DFT results

We ran r²SCAN on an O vacancy near the interface of HfO2 on SiO2 on Si(001) (1.1 Å into the amorphous HfO2 from interface 2, the first interface of SiO2 with HfO2, at a site bonded to 3 Hf) (remark: one site in one model; shallow levels aren't counted; a lower structure may be missing) and found that its ground-state charge state in the p-type limit (EF at the Si VBM) is 2 e and its q(EF = EC), Si is 0.00 e. We ran r2SCAN+rVV10 on the etch step CH3F(g) → CH3 (on 1 O) + F (on 2 In) (CH3F breaking its C-F bond) on pristine bixbyite In2O3(111) (1.78 nm² cell) (remark: not checked against measurements) and found that its activation barrier relative to the adsorbed reactants is 1.66 eV, its transition-state energy relative to the separated reactants is 0.98 eV and its reverse barrier height is 3.18 eV.